With ωB97X-D3(BJ), we obtain for gaseous Fe(chd)(CO)3 (name: tricarbonyl(1,3-cyclohexadiene)iron) a min. Fe-C distance (centre to ligand) of 1.776 Å, a longest Fe(center)–C(ligand) distance of 2.074 Å, a minimum bond angle θ(C–Fe–C) of 94 degrees, a widest angle at iron between two Fe–C bonds of 101 degrees, a smallest C-Fe-chd angle of 116 degrees and a largest C-Fe-chd angle of 121 degrees.